First-principles data

Cu diffusion along the Σ13 (31-40)[0001] symmetric tilt grain boundary in hcp Ru
functional: GGA-PBEsol
remark: the same calculation in r2SCAN missed its lab check
segregation energy from its most stable site in bulk Ru (negative if bound): -0.78 eV

amorphous SiO2 with 4.1 OH per nm², band of the bend of OH bonded to Si (the highest in wavenumber of 3 such; one mode per cell) at the reacting site before the step O-H* + (O)2Hf(C5H5)(NMe2)* → (O)3Hf(C5H5)* + HNMe2 (earlier: HfCp(NMe2)3 binds at O-H and loses NMe2 as HNMe2, then the grafted group loses NMe2 as HNMe2 to another O-H), 1.5 nm² cell
functional: r2SCAN+rVV10
remark: one small patch, and a learned potential made the glass
share of the named motion in the band: 80 %

bond-breaking step SiF₂CH₃* → CH₃* + SiF₂* on the Mo/Si-terminated (110) slab of tetragonal MoSi₂
functional: rev-vdW-DF2
remark: this method missed its lab check
activation barrier from the adsorbed reactant: 0.93 eV

bilayer of GaSe-type Ga2SeTe (Se-Ga-Ga-Te from the bottom) in AbbA CbbC stacking, sites lettered from the bottom, anions in capitals
functional: rev-vdW-DF2
remark: not checked against measurements; sensitive to the choice of valence shells
energy relative to AbbA BaaB stacking: -5.67 meV per unit cell
interlayer spacing between the facing atomic planes: 3.258 Å